Computed values

| crystal | symmetry | functional | result |
|---|---|---|---|
| Sc₄Mg₃Sn intermetallic | #166 | r2SCAN | electric field gradient (EFG) Vzz at tin nuclei -2.04 ×10²¹ V/m²; ηQ(Sn) 0.28 |
| Pd₃NiTiZr₂As₄ | #6 | r2SCAN | intraband plasma frequency 1.15 eV; root mean square (RMS) electron velocity on the Fermi surface 2.56 ×10⁵ m/s; ρ·λ 103 ×10⁻¹⁶ Ω m²; lowest Drude plasma frequency 1.00 eV; maximum plasma energy ħω_p 1.31 eV; ρ × λ (best axis) 81.7 ×10⁻¹⁶ Ω m² |
| strontium magnesium gallium germanide (Sr₂MgGa₄Ge₃) | #115 | r2SCAN | wavelength of the reflectance dip 400 nm; dip reflectance 56 % |
| lanthanum manganese aluminum oxide (LaMnAl₁₁O₁₉) | #186 | r²SCAN+U | mean Bader atomic volume of lanthanum 17.6 Å^3; mean Bader atomic volume of manganese 10.6 Å^3; mean Bader atomic volume of aluminum 3.2 Å^3; mean Bader atomic volume of oxygen 12.5 Å^3 |